Computed values

According to r2SCAN+rVV10, a Cu adatom on Co(10-10) (remark: this method missed its lab check on barriers) has a hopping diffusion barrier E_hop along the lowest-barrier direction of 0.056 eV, an adatom migration barrier for hopping in the second most favorable direction of 0.791 eV and a surface exchange barrier of 0.974 eV.

At the HSE06 hybrid DFT level, O_i in hexagonal lanthana (charge +1, spin 1/2, about Ci symmetry, nucleus: O with 1 O at 1.32 Å and 3 La at 2.55 to 2.60 Å, part of the defect and with the most spin, mean of 2 alike) (remark: this charge is never the stable one) shows a ¹⁷O A_iso of -38.1 MHz, a ¹⁷O anisotropic HFCC A_aniso (A∥ = A_iso + 2A_aniso) of -77.6 MHz, a Voronoi atomic spin population ρ of 0.430 electrons, a PAW-sphere s spin population of the atom of 0.007 electrons and a spin-up minus spin-down p occupation in the atom's PAW sphere of 0.365 electrons.

At the r2SCAN meta-GGA level, vacancy-assisted Ru migration in titanium silicon carbide (space group P63/mmc, No. 194) (Si-site substitutional–vacancy pair, vacancy also on the Si site) (remark: not checked against measurements; a lower path may be missing; activation energies built on it missed their lab check) shows a migration barrier within the (001) plane of 0.76 eV and a maximum saddle-point energy of the dopant-moving jumps, with the lowest dopant–vacancy pair as zero of 0.63 eV.

According to ωB97M-V//ωB97X-D3(BJ), the gas-phase dissociation H2SO4 → SO2(OH) + OH (parent molecule: sulfuric acid) (remark: not checked against measurements) has a bond dissociation energy (BDE) at 0 K of 3.87 eV.

At the harmonic transition-state theory on r2SCAN+rVV10//rev-vdW-DF2 level, the reaction Ni(Cp)* + H* → Ni* + CpH* on Ni-terminated δ-Ni2Si(100) (axes b < a < c) (remark: the same calculation in rev-vdW-DF2 missed its lab check on barriers; the saddle is only one stage's, and another may be higher; DFT didn't follow the whole path) shows a common logarithm of the rate constant of the forward reaction in s⁻¹ per site, at 200 °C and unit coverages of 6.1, a common logarithm of the rate constant of the forward reaction in s⁻¹ per site, at 300 °C and unit coverages of 7.2, a common logarithm of the rate constant of the forward reaction in s⁻¹ per site, at 400 °C and unit coverages of 8.0 and a log10 of the reverse reaction rate per site in s⁻¹ at unit coverages and 300 °C of 9.4.

According to r2SCAN+rVV10, the etch step PF3(g) → F (on 2 Zn) + PF2 (on 1 O and 1 Zn) (PF3 breaking its P-F bond) on bare wz-ZnO(10-10) slab (1.34 nm² supercell) (remark: not checked against measurements) has a reaction energy from separated reactants to product of -1.61 eV.

According to HSE06 (partly with r2SCAN force constants) + T-matrix and Boltzmann transport, a vacancy on Zr's site in monoclinic ZrO2 (space group P21/c) (charge -4, no free-carrier scattering, 1e20 defects/cm³) (remark: the same calculation in r2SCAN missed its lab check on dopants that give free carriers; the defect's scattering is probably a little low; the change in the bonds probably reaches beyond the atoms calculated; the host's anharmonic force constants fit less well than usual; a lower structure may have been missed; this charge state may not be the stable one) has an avg. phonon-defect relaxation rate 1/τ_def (f = 1.5 THz) of 34 ns⁻¹, an avg. phonon-defect relaxation rate 1/τ_def (f = 2 THz) of 160 ns⁻¹, an avg. phonon-defect relaxation rate 1/τ_def (f = 3 THz) of 240 ns⁻¹, an avg. phonon-defect relaxation rate 1/τ_def (f = 4 THz) of 220 ns⁻¹, an avg. phonon-defect relaxation rate 1/τ_def (f = 6 THz) of 220 ns⁻¹ and an avg. phonon-defect relaxation rate 1/τ_def (f = 8 THz) of 220 ns⁻¹.

At the optB88-vdW//rev-vdW-DF2 level, the reaction Al(CH3CH(CH2)CH3)2(Cp)* → Al(CH3CH(CH2)CH3)2* + (Cp)* on Al-terminated RuAl(100) (remark: this method puts whole depositions too far uphill) shows a ΔE_rxn (species adsorbed separately) of 0.06 eV.

According to rev-vdW-DF2//r2SCAN+rVV10, the reaction Hf* + 4 F* + H2(g) → Hf vacancy + HfHF3(g) + HF(g) at a top Hf atom (originally bonded to 6 F) on amorphous HfF4 (1.39 nm² cell) (remark: r2SCAN+rVV10 missed its lab check on which materials etch; one site of one small amorphous model) has a total reaction energy per atom removed of 4.31 eV.

According to optB86b-vdW, monolayer WS2 on a polar monolayer of CuInP2Se6 (2×2 on 1×1 cells, the polar layer strained to fit, the polar layer's dipole away from WS2, which lies on its side without the Cu) (remark: not checked against measurements) has a valence band offset (WS2 VBM minus polar-layer VBM) of -0.136 eV, a vacuum-aligned VBM of WS2 (vacuum taken below the polar layer) of -5.523 eV, a CBM of WS2 relative to the CBM of the polar layer of 0.724 eV and a conduction-band minimum (CBM) energy of WS2, with the vacuum level below the polar layer set to zero of -3.627 eV.

At the B2GP-PLYP-D3(BJ)//ωB97X-D3(BJ) level, gaseous Ti(NEtMe)3 (name: tris(ethylmethylamido)titanium) (remark: not checked against measurements) shows a vertical IE of 5.46 eV, an adiabatic ionisation energy to the rearranged cation of 4.91 eV, an adiabatic electron affinity Eea of 0.05 eV and a negative-ion vertical detachment energy of 0.44 eV.

According to r2SCAN meta-GGA, a Zn atom (bonded to 4 O; 3.12 Å from the defect) at an O vacancy (charge 0; the missing O was bonded to 2 In and 2 Zn; nearest metals Zn at 1.7 Å, In at 1.8 Å, In at 2.0 Å, Zn at 2.4 Å and Zn at 3.1 Å) in amorphous In-Ga-Zn oxide (In:Ga:Zn = 5:1:6) (remark: not checked against measurements; a learned potential made the glass; with the core hole its sign may differ) has an initial-state Zn 1s binding energy relative to the average for zinc in the defect-free film of 0.39 eV and an initial-state Zn 1s core-level shift (CLS) from the same atom's binding energy in the pristine structure of 0.02 eV.

At the ωB97M-V without VV10//ωB97X-D3(BJ) level, gaseous TeHPh (name: hydrido(phenyl)tellurium) shows a total dipole moment of 1.32 D.

At the r2SCAN+rVV10 level, Al single atom on pristine 2D hexagonal bilayer SiO2, free-standing (remark: this method missed its lab check) shows a −ΔE_ads at the most stable site, relative to the free atom of 0.18 eV, an energy at the penetration transition state, referenced to the free atom of 0.79 eV, an energy relative to bulk Al at its deepest site of 3.55 eV and an energy relative to bulk Al at the transition state for passing through of 4.52 eV.

According to ωB97X-D3(BJ), gaseous SiCl3(OPh)⁻ (doublet, anion of: trichloro(phenoxy)silane) has a shortest distance from the central silicon atom to a ligand chlorine atom of 2.127 angstrom, a longest center-to-ligand Si–Cl distance of 2.253 angstrom, a distance between the silicon and oxygen atoms of 1.679 angstrom, a θ_min(Cl–Si–Cl) of 98 deg, a widest angle at silicon between two Si–Cl bonds of 158 deg and a smallest angle between Si–Cl and Si–O bonds at the same Si atom of 93 deg.

At the HSE06 (partly with r2SCAN force constants) + T-matrix and Boltzmann transport level, P_O in m-hafnia (P relaxed away from the three-coordinate oxygen site, resembling a vacancy–interstitial complex, +5 charge state, 1×10²⁰ defects per cm³, electron–phonon scattering not included, axes a, b, c in order of increasing length) (remark: the same calculation in r2SCAN missed its lab check on dopants that give free carriers; the defect's scattering is probably a little low; the host's anharmonic force constants fit less well than usual) shows a κL along a at 300 K of 9.08 W/m-K, a lattice thermal conductivity along the b axis at 300 K of 9.44 W/m-K and a κph (⊥ ab, T = 300 K) of 7.99 W/m-K.

At the r2SCAN meta-GGA level, an O vacancy occupied by two H in amorphous In-Ga-Zn oxide with In:Ga:Zn = 1:3:6 (averaged over sites, EF = CBM, ½O2 and ½H2 references) (remark: a learned potential made the glass; not checked against measurements) shows an E^f (q = +2) of 2.87 eV and an E^f (q = 0) of 3.81 eV.

At the LAK + Boltzmann transport with a constant mean free path level, rock-salt tantalum carbide (space group Fm-3m, No. 225) (relaxed using the r2SCAN functional) (remark: the same calculation in r2SCAN missed its lab check) shows a low-field ordinary Hall constant at 295 K (positive if hole-like) of -0.981 ×10⁻¹⁰ m³/C.

According to rev-vdW-DF2, the RhCl(PF3)2/Rh(211) adsorption system (remark: a bond is so stretched that an adsorbate may be little more than its pieces; some starts fell apart, so it may be short-lived) has a vibrational zero-point energy change accompanying adsorption of -0.03 eV, a net adsorbate charge (Bader partitioning of the electron density) of -0.46 e, a ΔΦ upon adsorption (1 adsorbate per 1.78 nm²) of 0.33 eV and a highest unscaled harmonic adsorbate frequency ω_max of 831 1/cm.

According to r2SCAN ΔSCF on r2SCAN+rVV10 geometries, an O atom (bonded to Ru, and to Si of the surface; one of 2 alike) of intact adsorbed RuO4 on Si(100)-(2×1), with one Cl on each dimer atom (coverage 0.85 per nm²) (remark: its lab check passed, but had no case like this; at best metastable, as a reacted form is lower; a bond of the surface opens; less sure, as electrons probably drifted into a level that the hole pulls down) has an EB(O 1s) (adsorbate-free surface E_vac = 0, calibrated to one experimental line) of 536.39 eV.

At the HSE06 on r2SCAN+rVV10 geometries level, monoclinic (P21/c) Hf0.5Zr0.5O2 where Gd and Ti occupy 6.25% and 3.12% of the cation sites and compensating vacancies occupy 1.56% of the O sites (zero stress, one Zr15Hf14Gd2TiO63 special quasirandom structure (SQS)) (remark: not checked against measurements; 4f levels left out) shows a top of the occupied states relative to that of the polar Pca2_1 phase, anion-aligned of 0.01 eV and a conduction-band offset relative to the polar Pca21 phase (anion-aligned) of -0.02 eV.

According to r2SCAN+rVV10, polar orthorhombic (Pca21) HfO2 with Al on 6.25% of the cation sites and compensating vacancies on 1.56% of the O sites ((001) film at 0% biaxial strain, one quasi-random Hf30Al2O63 cell) has a Q_Bader(Al), mean of 2.59 e, a Q_Bader(Hf), mean of 2.73 e and a Q_Bader(O), mean of -1.38 e.

At the r2SCAN meta-GGA level, S substituting for Cu at the coincidence interface of Al-terminated θ-CuAl2(001) with O-terminated α-quartz SiO2(0001) (substituting for Cu 1.5 Å from the interface plane, one solute atom per 1.08 nm², matched at 3:5 surface cells, rotated by 15°, SiO2 strained by 3.5% and -0.4%) (remark: not checked against measurements; an idealized interface, with no sites tried inside the SiO2; the partner has distorted) shows a solute binding energy relative to a substitutional site in bulk CuAl2, negative if bound of -0.76 eV.

At the r2SCAN on r2SCAN+rVV10 geometries level, a Ti atom (bonded to 4 N) of gaseous tetrakis(diethylamido)titanium (Ti(NEt2)4) (gas phase, single molecule) shows a Ti Bader charge (ground state) of 2.03 e and a QTAIM charge of Ti in the presence of the core hole, including the hole's charge of 1.75 e.

At the LAK on r2SCAN geometries level, a Ga atom (bonded to 4 O; 2.98 Å from the defect) at interstitial H (charge -1; as H on metal; nearest metals Zn at 1.6 Å, In at 2.0 Å, Zn at 2.5 Å, Zn at 2.5 Å and Ga at 3.0 Å) in InGaZnO4 (amorphous) (remark: such values missed their lab check; a learned potential made the glass; usually not the lowest form at this charge; the sign means little, as η is near 1) shows a ⁷¹Ga quadrupolar coupling constant C_Q of -9.4 MHz.

According to r2SCAN+rVV10, polar o-Hf0.5Zr0.5O2 with 3.12% of the cations replaced by Ba and 1.56% of the O sites left vacant as compensation ((001) film, +2% biaxial strain, Zr16Hf15BaO63 SQS cell, single domain, axis 1 = long axis, axis 3 ∥ P (fluorite reference)) has a clamped-ion contribution to the piezoelectric constant e33 of 0.56 C/m², an e33 (internal-strain contribution) of -2.70 C/m² and a clamped-ion C33 of 406 GPa.

According to rev-vdW-DF2, single Na atom on freestanding pristine monolayer TaS2 in the 1H phase (remark: the same calculation in r2SCAN+rVV10 missed its lab check) has a −ΔE_ads at the most stable site, relative to the free atom of 3.02 eV, an energy at the penetration transition state, referenced to the free atom of 2.83 eV, an energy relative to bulk Na at its deepest site of -2.00 eV and an energy relative to bulk Na at the transition state for passing through of 3.85 eV.

According to CCSD(T)//ωB97X-D3(BJ), dissociative ionization of gas-phase SiH2F by electron impact to give SiHF⁺ + H + 2e⁻ (remark: not checked against measurements) has a 0 K thermochemical threshold energy of 11.94 eV.

At the ωB97M-V/C-PCM//B3LYP-D4 level, the aqueous cleavage of the Si-Si bond of SiF-Si across the dimer of a nine-atom cage cut from Si(100) and capped with H (a cluster model of silicon) by HF (3 further explicit waters, etchant at 1 mol/L, associative path) (remark: this method missed its lab check; in ωB97M-V/SMD it lies below a neighboring minimum, so is no barrier from that side) shows a free energy of the H-transfer transition state TS3 relative to the isolated reactants at 25 °C of 61.8 kJ/mol.

At the r2SCAN+rVV10 level, perovskite SrTiO3 with 1 In for Ti and 1 interstitial H in 8 formula units (lowest arrangement found, stress-free, space group P1, pseudocubic axes a ≤ b ≤ c) (remark: not checked against measurements; omits the quantum motion that keeps real SrTiO3 non-polar; includes local shifts around the defects) shows an average Ti polar off-centering along a of 0.041 angstrom, a mean polar displacement Δ_Ti along b of 0.006 angstrom and an average polar displacement of Ti along c of 0.112 angstrom.

According to ωB97X-D3(BJ), the reactant complex of the gas-phase oxidative addition Ru(PhEt) + HI → RuH(PhEt)I (triplet; PhEt: ethylbenzene) has a scissile I–H bond distance of 1.62 angstrom, a MBO of the I–H bond that breaks in the reaction of 0.93, a Ru-I bond distance (bond that forms during the reaction) of 2.62 angstrom, a Mayer bond index of the Ru-I bond that the reaction creates of 0.58, a Ru-H bond distance (bond that forms during the reaction) of 3.52 angstrom and a Mayer bond index of the Ru-H bond that the reaction creates of 0.03.

According to RPBE, interstitial H at the Σ3 (111)[1-10] symmetric tilt grain boundary in bcc Mo (one H atom per 0.17 nm² of boundary, pulled along its normal at 0 K with the lateral lattice held, 30-site bicrystal 4.5 Å across at its narrowest with boundaries 14 Å apart) (remark: not checked against measurements; usually a few % past an instability) has an ideal strength in tension, taken as the highest normal stress of 29.8 GPa.